DFT results

Task: estimate the DFT-LDA result for Sc3Rh2Au (space group P-3m1, no. 164) (remark: doubtful: it includes the strain energy of another functional's geometry).
Answer: E_mix (ref. ScRh and ScAu, both Pm-3m) 54.32 meV atom⁻¹